DFT results

Within r2SCAN, Sb substituting for Si at the (101) twin boundary in MnP-type NiSi (one solute atom per 1.01 nm²) (remark: not checked against measurements) is found to have a segregation energy at the most stable site, relative to a substitutional site in bulk NiSi (negative = favorable segregation) of -0.77 eV.